the elementary step cyclo[CH$_2$CH$_2$CH$_2$CH$_2$CH]* → cyclo[CH$_2$CH$_2$CH$_2$CHCH]* + H* on the Al/Rh-terminated RhAl(110) surface was studied in r2SCAN+rVV10//rev-vdW-DF2 (remark: not checked against measurements), where its reaction energy for separately adsorbed reactants and products equals -0.78 eV.

the dissociation step *CNC(CH₃)NC → *CH₃CNC + *CN on the (111) facet of Rh was studied in r2SCAN+rVV10//rev-vdW-DF2 (remark: not checked against measurements; the slab's lower magnetic state isn't used), where its reaction energy for separately adsorbed reactants and products equals 1.16 eV.

Within optB88-vdW//rev-vdW-DF2, Ir(CH$_2$CHCH$_2$)$_2$(CH$_2$CHCH)* → Ir(CH$_2$CHCH$_2$)$_2$* + CH$_2$CHCH* on Ir(211) (remark: this method puts whole depositions too far uphill) is found to have a reaction energy for separately adsorbed reactants and products of -0.75 eV.

The reaction Ru(PhEt)(Et-chd·H)* + H2 → Ru(Et-chd·H)(H2)* + PhEt (with further changes of bonds) on methylated amorphous SiO2 (a model of SiOCH), with 2.8 Si-CH3 and 1.4 OH per nm², carrying the product of O-H* + Ru(PhEt)(Et-chd) → O-Ru(PhEt)(Et-chd·H)* (1.45 nm² cell) was studied in ωB97M-V//r2SCAN+rVV10 (remark: not checked against measurements; a structure isn't fully relaxed; one patch of a glass that a learned potential made; other bonds change too; the slab may have a lower form), where its reaction energy to the adsorbed products, relative to the separated reactants equals -0.07 eV, its ΔE$_{rxn}$ (separated reactants → separated products) equals 0.52 eV and its desorption energy of the gaseous by-product equals 0.59 eV.